Calculated properties

With DD-PBE0 on HSE06 geometries, we obtain for the complex formed by scandium replacing hafnium and hydrogen in an interstitial position in monoclinic hafnia in P2$_{1}$/c, #14 (charge -1, spin 1/2, about C1 symmetry, nucleus: Hf with 7 O at 2.08 to 2.24 Å, 3.34 Å from the atom with the most spin) (remark: hardly checked against measurements for such a metal; this charge is never the stable one; the orbital term is left out, and may be large; the isotropic part lacks core polarization) a ¹⁷⁷Hf Fermi contact hyperfine interaction of -12.9 MHz and a ¹⁷⁷Hf anisotropic hyperfine parameter b (A∥ = a + 2b) of 4.63 MHz.